[HSE06 with spin–orbit coupling] Li2GeF6 in P42/mnm, holes: maximum power factor per unit relaxation time (PF/τ) at 300 K = 6.2 ×10¹⁰ W/(m K² s), maximum power factor per unit relaxation time (PF/τ) at 600 K = 14 ×10¹⁰ W/(m K² s), maximum power factor per unit relaxation time (PF/τ) at 900 K = 17 ×10¹⁰ W/(m K² s)
[HSE06 with spin–orbit coupling] BaCuScS3 in Cmcm: undoped electrical conductivity over relaxation time along the a axis at 900 K = 0.00015 ×10¹⁸ per Ω m s, undoped conductivity σ along lattice vector b divided by scattering time τ at 900 K = 5e-05 ×10¹⁸ per Ω m s, relaxation-time-normalized electrical conductivity of the undoped crystal parallel to the c axis at 900 K = 6.8e-05 ×10¹⁸ per Ω m s
[r2SCAN+rVV10] CsPrHgSe3 in Cmcm, temp. 300 K: median speed of the phonons responsible for heat conduction along the easiest heat-flow direction = 1.2 km/s, median lifetime of heat-carrying phonons along the direction of highest thermal conductivity = 8.0 ps
[r2SCAN+rVV10] DySBr in Pmmn, temp. 600 K: frequency ω at which the normalized cumulative κL reaches 50% = 48 cm^-1, frequency ω at which the normalized cumulative κL reaches 90% = 219 cm^-1